DFT results

Within r²SCAN, tetragonal Ga₄Ag₃PdBa₂ (P4̄m2) is found to have a mass density of 7.093 g/cm^3, an avg. NN distance r_NN of 2.818 angstrom and a mean nearest-neighbour (NN) distance of barium for a coordination number of 18 of 3.614 angstrom. Within r²SCAN, orthorhombic Ga₂In₂V (Fmmm) is found to have a mass density of 6.328 g/cm^3, an avg. NN distance r_NN of 2.600 angstrom, a unit-cell parameter a of 6.102 angstrom, a b of 8.044 angstrom, a lattice parameter c of 8.982 angstrom and a mean nearest-neighbour (NN) distance of gallium for a coordination number of 2 of 2.524 angstrom. Within r²SCAN, orthorhombic Ni₆Co₆W₂NbTa (Imm2) is found to have a mass density of 12.09 g/cm^3, an avg. NN distance r_NN of 2.476 angstrom, a unit-cell parameter a of 5.110 angstrom, a b of 8.242 angstrom, a lattice parameter c of 8.790 angstrom and a mean nearest-neighbour (NN) distance of tantalum for a coordination number of 12 of 2.556 angstrom. Within r²SCAN, orthorhombic Pd₂Rh₉Ir₃Cr₂ (Fmm2) is found to have a mass density of 13.59 g/cm^3, an avg. NN distance r_NN of 2.668 angstrom, a unit-cell parameter a of 7.629 angstrom, a b of 7.630 angstrom, a lattice parameter c of 15.28 angstrom and a mean nearest-neighbour (NN) distance of rhodium for a coordination number of 12 of 2.699 angstrom.